{"formula": "α-cristobalite SiO2(101) with 4.9 single silanols per nm²", "case": "band of the C-C stretch of CH3 bonded to C (mixed with the rock of CH3 bonded to C; bend of CH bonded to two C and Ru; one mode per cell) at the reacting site after the step O-H* + Ru(EtCp)(dmpd) → O-Ru(EtCp)* + Hdmpd (dmpd = 2,4-dimethylpentadienyl), 1.6 nm² cell", "xc": "rev-vdW-DF2", "remark": "such values missed their lab check in r2SCAN+rVV10; the product may have lower forms", "harmonic wavenumber [cm^-1]": 961}
{"formula": "Si(001)-2×1 with adsorbed H on all spectator sites", "case": "band of the bend of SiH bonded to B and two Si (mixed with the rock of BH2 bonded to Ge and Si; one mode per cell) at the reacting site after the step BH3(g) → BH2* + H* (at the two atoms of one dimer (bare Si and bare Ge)), 2.4 nm² surface cell", "xc": "r2SCAN+rVV10", "remark": "the product may have lower forms", "harmonic wavenumber [cm^-1]": 633, "ω_harm (D in place of H) [cm^-1]": 490}